| compound | space group | case | method | remark | result |
|---|---|---|---|---|---|
| tetragonal GaZn$_2$ | I4/mmm, #139 | point defect In$_\text{Ga}$, 1 in 9 | DFT (PBEsol) | - | electronic density of states near the Fermi level (within about 0.4 eV) 0.271 states/eV per atom |
| rhombohedral VHf$_3$N$_4$ | R$\bar{3}$m, #166 | - | DFT-LDA | - | electronic density of states near the Fermi level (within about 0.4 eV) 0.439 states/eV per atom |
| NiAs-type AlP | P63/mmc | O substituting for P, 1 in 24 | WC | doubtful | electronic density of states near the Fermi level (within about 0.4 eV) 0.154 states/eV per atom |
| Y6Ge2SbSe3 | P-1 | neutral Sb-on-Y antisite (next to 1 Ge, 2 Sb and 3 Se), 36-atom cell | rMS-RPBEl | - | electronic density of states near the Fermi level (within about 0.4 eV) 0.217 states/eV per atom |
| BaOsBiO6 | P312 | neutral H interstitial, 27-atom cell | TM | - | electronic density of states near the Fermi level (within about 0.4 eV) 0.345 states/eV per atom; spin polarization near the Fermi level 39.26 %; net spin magnetisation per cell 1.999 μ_B; largest local spin magnetic moment μ$_{spin}$ 0.488 μ_B |
| hexagonal Al$_3$RhTa$_2$ | P6$_3$/mmc, #194 | point defect Nb$_\text{Ta}$, 1 in 12 | r2SCAN+SOC | - | electronic density of states near the Fermi level (within about 0.4 eV) 0.553 states/eV per atom |
| Bi2Te3-type indium(III) telluride | - | point defect Au$_\text{In}$, 25% Au | HSE06+D3(BJ) | - | electronic density of states near the Fermi level (within about 0.4 eV) 0.320 states/eV per atom |
| La2RuN3 | Immm | neutral La vacancy, 30-atom cell | r2SCAN+SOC | - | electronic density of states near the Fermi level (within about 0.4 eV) 0.656 states/eV per atom |
| orthorhombic MoTa$_7$ | Pmmm, #47 | point defect Mo$_\text{Ta}^{0}$ (site 4 of 5), 32-atom cell | hybrid DFT (HSE06) | - | electronic density of states near the Fermi level (within about 0.4 eV) 0.895 states/eV per atom |
| hexagonal Rh$_6$BaSi$_4$ | P$\bar{6}$m2, #187 | point defect Pb$_\text{Si}$ (9-fold site), 1 in 12 | DFT (PBEsol) | - | electronic density of states near the Fermi level (within about 0.4 eV) 0.397 states/eV per atom |
| cubic ordered Hf$_{0.5}$Zr$_{0.5}$Al$_2$ | F$\bar{4}$3m, #216 | point defect Sc$_\text{Zr}$, 1 in 4 | DFT-LDA | - | electronic density of states near the Fermi level (within about 0.4 eV) 0.396 states/eV per atom |
| SrMgPdZn | R3m | K substituting for Sr, 1 in 13 | DFT (PBEsol) | - | electronic density of states near the Fermi level (within about 0.4 eV) 0.483 states/eV per atom |
| rhombohedral TaZr$_3$Y$_3$N$_8$ | R$\bar{3}$m, #166 | point defect V$_\text{Zr}^{0}$, 30-atom cell | hybrid DFT (HSE06) | - | electronic density of states near the Fermi level (within about 0.4 eV) 0.036 states/eV per atom |
| hexagonal ordered Ta$_{0.5}$Nb$_{0.5}$WS$_4$ | P$\bar{6}$m2, #187 | point defect V$_\text{Ta}^{0}$, 48-atom cell | HSE06+D3(BJ) | - | electronic density of states near the Fermi level (within about 0.4 eV) 0.271 states/eV per atom |
| trigonal CrNb$_2$Ta$_3$C$_6$ | P3m1, #156 | - | DFT (r2SCAN) | - | electronic density of states near the Fermi level (within about 0.4 eV) 0.309 states/eV per atom; spin polarization near the Fermi level -2.45 %; largest local spin magnetic moment μ$_{spin}$ 2.287 μ_B |
| MgAgF4 | P21/c | neutral O interstitial, 24-atom cell | DFT-LDA | - | electronic density of states near the Fermi level (within about 0.4 eV) 0.298 states/eV per atom |
| hexagonal Rh$_6$BSn$_4$ | P6$_3$/mmc, #194 | point defect V$_\text{Sn}^{0}$ (site 1 of 3), 44-atom cell | HSEsol | - | electronic density of states near the Fermi level (within about 0.4 eV) 0.279 states/eV per atom |
| tetragonal MgCaSr$_{14}$ | P4/mmm, #123 | point defect V$_\text{Sr}^{0}$ (site 5 of 5), 32-atom cell | DFT (r2SCAN) | - | electronic density of states near the Fermi level (within about 0.4 eV) 1.230 states/eV per atom |
| B2 InRh | - | - | r2SCAN+SOC | - | electronic density of states near the Fermi level (within about 0.4 eV) 0.482 states/eV per atom |
| monoclinic CoRu$_8$Mo$_5$ | Cm, #8 | point defect Pb$_\text{Mo}$ (next to 8 Mo and 4 Ru), 1 in 15 | hybrid DFT (HSE06) | - | electronic density of states near the Fermi level (within about 0.4 eV) 0.708 states/eV per atom |
| hexagonal Cu$_3$Co$_2$Ti$_3$ | P$\bar{6}$2m, #189 | - | DFT (PBEsol) | - | electronic density of states near the Fermi level (within about 0.4 eV) 0.713 states/eV per atom |
| tetragonal NiFeZr$_4$ | I422, #97 | point defect Li$_\text{Ni}$, 1 in 4 | hybrid DFT (HSE06) | - | electronic density of states near the Fermi level (within about 0.4 eV) 0.744 states/eV per atom |
| Pt2Ni6Ge3Si5 | Pm | neutral Ni vacancy (site 4 of 6), 32-atom cell | hybrid DFT (HSE06) | - | electronic density of states near the Fermi level (within about 0.4 eV) 0.246 states/eV per atom |
| tetragonal CrMnYSi$_2$ | I$\bar{4}$m2, #119 | point defect Fe$_\text{Mn}$, 1 in 5 | DFT (r2SCAN) | doubtful | electronic density of states near the Fermi level (within about 0.4 eV) 0.353 states/eV per atom; spin polarization near the Fermi level -2.58 %; net spin magnetisation per cell 3.002 μ_B; largest local spin magnetic moment μ$_{spin}$ 3.409 μ_B |